| crystal | symmetry | system | method | remark | result | measured |
|---|---|---|---|---|---|---|
| wurtzite AlN | No. 186 | substitutional Zn impurity at the Al site next to a substitutional C impurity at the N site, global-minimum configuration found for each charge state | DD-r²SCAN | the pair may not be bound; not checked against measurements | (-1/-2) level relative to the valence band maximum 3.54 eV; pressure coefficient of ε(-1/-2) − EV 7 meV/GPa; linear pressure coefficient of E_CBM − ε(-1/-2) 36 meV/GPa | - |
| 3C-SiC | - | substitutional B impurity at the Si site, μ_tot(q = 0) = 1 μB, μ_tot(q = -1) = 0 μB | DFT-r2SCAN | this method missed its lab check | (0/-1) level relative to the valence band maximum 0.13 eV; (0/-1) level's depth below the conduction band minimum 1.60 eV | SiC (3C, F-43m): defect level above the valence band = 0.3 eV (for B, acceptor, shallow level), defect level above the valence band = 350 meV (for B, acceptor, Si site) |
| alpha-Al2O3 | - | substitutional vanadium impurity at the Al site, μ_tot(q = 0) = 2 μB, μ_tot(q = -1) = 3 μB | DFT-r2SCAN | this method missed its lab check | (0/-1) level relative to the valence band maximum 4.35 eV; (0/-1) level's depth below the conduction band minimum 2.80 eV | - |